First-principles data

rVV10 run on MnTe2 (P-3m1), freestanding sheet, 1 layer finished: net spin moment = 0.90 μ_B/atom
r2SCAN+D3(BJ)-ATM run on Cd2CuP2O8(001) surface (P-1), 19.5 Å film finished: net spin moment = 0.08 μ_B/atom
DFT (PBEsol) run on FeCo2Al3(110) surface (P4/mmm), 4.0 Å film finished: net spin moment = 0.44 μ_B/atom
hybrid DFT (HSE06) run on GdS2(001) surface (P21/c), 15.5 Å film finished: net spin moment = 2.33 μ_B/atom
DFT (PBEsol) run on MnFeNi2(11-20) surface (R3m), 6.1 Å film (remark: doubtful) finished: net spin moment = 0.81 μ_B/atom
HISS run on Gd2Te3(001) surface (Pnma), 11.6 Å film finished: net spin moment = 2.80 μ_B/atom
hybrid DFT (HSE06) run on MnHfSb2(10-10) surface (P-3m1), 3.4 Å film finished: net spin moment = 0.74 μ_B/atom
DFT (r2SCAN) run on Ba2CuF6 (Cmce) finished: net spin moment = 0.11 μ_B/atom
DFT (r2SCAN) run on Ta2CrMo2Fe (C2/m) finished: net spin moment = 0.61 μ_B/atom
DFT (PBEsol) run on Ta4VS8 (Cm) finished: net spin moment = 0.08 μ_B/atom
DFT (PBEsol) run on Cr2TeO6(001) surface (P42/mnm), 18.3 Å film finished: net spin moment = 0.44 μ_B/atom
r2SCAN+rVV10 run on Cs2CuMnCl6(100) surface (I4/mmm), 7.2 Å film finished: net spin moment = 0.40 μ_B/atom